First-principles data

Q: What does GGA-PBEsol give for the band of the O-H stretch of hydrogen-bonded OH bonded to Si (the 4th highest in wavenumber of 4 such; one mode per cell) at the reacting site before the step Si-O-H* + HfCl4 → Si-O-HfCl3* + HCl (earlier: SiCl4 binds at O-H and loses Cl as HCl, then H2O replaces the grafted group's Cl with OH, releasing HCl (three times)) on α-cristobalite SiO2(101) surface with 4.9 single silanol groups per nm² (cell covering 1.6 square nanometres) (remark: not checked against measurements)?
A: The infrared intensity per cell for polarization perpendicular to the surface is 4.8 km/mol.